Computed values

Formula & Symmetry & Theory & E$_f$ [eV atom⁻¹] \\
\hline
Ba5Bi2S2 & Cmc21 & r2SCAN+rVV10 & -1.67 \\
NaSr8Cu3(AsO4)7(SO4) & P1 & r2SCAN+U & -2.19 \\